Computed values

[PBE] Si₃GeO₈ (P3): heat of formation = -2.47 eV/atom